{"compound": "AlNi2Ti2", "space_group": "P4/mbm", "system": "Ag replacing Ni, 1 in 12", "method": "r2SCAN", "lattice constant a [Å]": 6.767, "cell length c [Å]": 3.070, "average bond length at the dopant site (9 nearest neighbors) [Å]": 2.676, "relative variation of the volume per atom [%]": 1.993}
{"compound": "Cu3Nb4", "space_group": "Cmmm", "system": "Mo replacing Nb (15-fold site), 1 in 16", "method": "r2SCAN", "lattice constant a [Å]": 4.935, "b-axis lattice constant [Å]": 8.540, "cell length c [Å]": 5.015, "average bond length at the dopant site (15 nearest neighbors) [Å]": 2.947, "relative variation of the volume per atom [%]": -0.652}
{"compound": "Ti4EuBa3O10", "space_group": "I4/mmm", "method": "MACE-MPA-0 (machine-learned potential)", "B_0 [GPa]": 116}
{"compound": "Rb2Ni3S4", "space_group": "Fmmm", "system": "(110) surface, 7.5 Å film", "method": "r2SCAN+rVV10", "theoretical band-gap energy [eV]": 0.00}
{"compound": "Cu3AsS4", "space_group": "P-43m", "method": "rev-vdW-DF2", "DOS near E_F (about ±0.4 eV) [states/eV per atom]": 0.389}
{"compound": "Ga3Co2RuSc3", "space_group": "P31m", "method": "r2SCAN", "DOS near E_F (about ±0.4 eV) [states/eV per atom]": 0.733, "electron spin polarization in an energy window around E_F [%]": -20.51, "largest on-site spin moment [μ_B]": 1.070}
{"compound": "ordered Hf0.25Ti1.75N(0 1 0) surface", "space_group": "Imm2", "system": "3.5 Å film", "method": "HSE06", "remark": "doubtful: it includes the strain energy of another functional's geometry", "surface energy per unit area [J/m²]": 2.49}
{"compound": "WZr2Ge2(1 0 0) surface", "space_group": "P4/mbm", "system": "13.6 Å film", "method": "WC", "DOS near E_F (about ±0.2 eV) [states/eV per atom]": 0.659}
{"compound": "TiLaO3(0 0 1) surface", "space_group": "C2/m", "system": "11.7 Å film", "method": "AM05", "remark": "doubtful: the gap is so narrow that the bands may be crossed or inverted", "theoretical minimum direct band gap [eV]": 0.132, "experimental value": "bulk TiLaO3 (orthorhombic perovskite, Pbnm, Pnma): band gap = 0.2 eV"}
{"compound": "CaSrGe", "space_group": "P31m", "system": "La replacing Sr, 1 in 9", "method": "HSE06", "remark": "doubtful: it includes the strain energy of another functional's geometry", "ΔE_sub [eV]": 0.14}
{"compound": "AlCo5NbTi", "space_group": "P4/mmm", "method": "SOGGA11", "DOS near E_F (about ±0.4 eV) [states/eV per atom]": 0.688, "electron spin polarization in an energy window around E_F [%]": -17.86, "largest on-site spin moment [μ_B]": 0.473}
{"compound": "WUB4", "space_group": "Cmmm", "system": "neutral U-site vacancy, 24-atom cell", "method": "PBEsol", "DOS near E_F (about ±0.4 eV) [states/eV per atom]": 0.706, "electron spin polarization in an energy window around E_F [%]": 15.20, "largest on-site spin moment [μ_B]": 0.718}
{"compound": "RhPO5", "space_group": "C2/c", "system": "neutral P interstitial, 28-atom cell", "method": "r2SCAN", "greatest distance moved by any host atom [Å]": 0.899}
{"compound": "VTlCs2Se4(1 0 0) surface", "space_group": "I-42m", "system": "8.4 Å film", "method": "PBEsol", "surface energy per unit area [J/m²]": 0.16}
{"compound": "Cu3TiO4(0 1 0) surface", "space_group": "Cm", "system": "4.4 Å film", "method": "r2SCAN", "surface energy per unit area [J/m²]": 0.86}
{"compound": "Y4SiSe3", "space_group": "I4/mmm", "system": "(100) surface, 11.4 Å film", "method": "r2SCAN+SOC", "remark": "doubtful: it includes the strain energy of another functional's geometry", "surface energy per unit area [J/m²]": 0.66}
{"compound": "Ta3Ge2", "space_group": "P4/mbm", "system": "(100) surface, 13.6 Å film", "method": "HSE06", "remark": "doubtful: it includes the strain energy of another functional's geometry", "surface energy per unit area [J/m²]": 2.18}
{"compound": "Al6As5Sb", "space_group": "R3", "system": "neutral Sb self-interstitial, 48-atom cell", "method": "HSE06", "theoretical widest gap in the density of states around E_F [eV]": 0.710, "theoretical energy of the lowest unoccupied state relative to the highest occupied state [eV]": 0.583, "total spin moment per cell [μ_B]": 1, "largest on-site spin moment [μ_B]": 0.194}
{"compound": "InTlF3(1 1 0) surface", "space_group": "C2/m", "system": "12.5 Å film", "method": "vdW-DF3-opt1", "remark": "doubtful: it includes the strain energy of another functional's geometry", "surface energy per unit area [J/m²]": 0.32}
{"compound": "In4RhSc5(1 1 0) surface", "space_group": "P4/mmm", "system": "8.9 Å film", "method": "PBEsol", "work function φ [eV]": 3.85}
{"compound": "Ga2AlLa3Ca6N3", "space_group": "C2/m", "method": "r2SCAN", "B_0 [GPa]": 58}
{"compound": "Ni5IrCoMn2", "space_group": "Cm", "method": "TM", "DOS near E_F (about ±0.4 eV) [states/eV per atom]": 1.134, "electron spin polarization in an energy window around E_F [%]": -21.07, "largest on-site spin moment [μ_B]": 3.287}
{"compound": "CuAu2(0 0 1) surface", "space_group": "I4/mmm", "system": "16.5 Å film", "method": "MACE-MPA-0 (machine-learned potential)", "surface energy per unit area [J/m²]": 0.65}
{"compound": "CuNi2(0 0 1) surface", "space_group": "C2/c", "system": "6.1 Å film", "method": "r2SCAN", "DOS near E_F (about ±0.2 eV) [states/eV per atom]": 1.037, "electron spin polarization in an energy window around E_F [%]": -66.51, "largest on-site spin moment [μ_B]": 0.816}